{"formula": "bixbyite In2O3", "sg": "Ia-3", "case": "Si on In's site next to interstitial O, charge +2, spin 1/2, on the In site with 6 O at a mean 2.19 Å, about C1 symmetry, nucleus: In with 6 O at 2.11 to 2.21 Å, 4.47 Å from the atom with the most spin", "xc": "r2SCAN on HSE06 geometries", "remark": "the isotropic part lacks core polarization", "A_iso(¹¹⁵In) [MHz]": -30.0, "axial hyperfine parameter b for indium-115 (with A∥ = a + 2b) [MHz]": 1.83}